First-principles data

r2SCAN+rVV10 gives a capacitor at V = 0 (film: wurtzite Al₀.₆₇Sc₀.₃₃N (0001), both electrodes: TiN (111) with Ti termination) (8 cation planes thick, ordered alloy with zigzag chains of the rarer cation, rock-salt TiN strained to fit the film, single domain, with 1/3 F added for each outermost cation at its top interface, polarized away from the top interface, planes counted from the interface that the polarization points away from) (remark: not checked against measurements; the electrode is strained by up to 5.6%; an interface reacted) a Fermi-level density of states of cation layer 1 of 0.019 per eV per cation, a Fermi-level density of states of cation layer 2 of 0.0047 per eV per cation, a Fermi-level density of states of cation layer 3 of 0.00065 per eV per cation, a Fermi-level density of states of cation layer 4 of 0.00015 per eV per cation, a Fermi-level density of states of cation layer 5 of 0.00024 per eV per cation and a Fermi-level density of states of cation layer 6 of 0.0015 per eV per cation.
r2SCAN+rVV10 predicts that the TiN/o-Hf₀.₅Zr₀.₅O₂/TiN stack in short circuit ((001)-oriented Pca2_1 film, Ti-terminated (111) electrodes) (8 cation planes thick, ordered alloy, rock-salt TiN strained to fit the film, single domain, polarization counted from cubic fluorite, with Ge in place of all the outermost cations at its top interface, polarized away from the top interface, planes counted from the interface that the polarization points away from) (remark: not checked against measurements; an interface reacted; the film became distorted at an interface) has a Fermi-level density of states of cation layer 1 of 0.042 per eV per cation, a Fermi-level density of states of cation layer 2 of 0.0054 per eV per cation, a Fermi-level density of states of cation layer 3 of 0.00056 per eV per cation, a Fermi-level density of states of cation layer 4 of 5.6e-05 per eV per cation, a Fermi-level density of states of cation layer 5 of 0.00028 per eV per cation and a Fermi-level density of states of cation layer 6 of 0.0053 per eV per cation.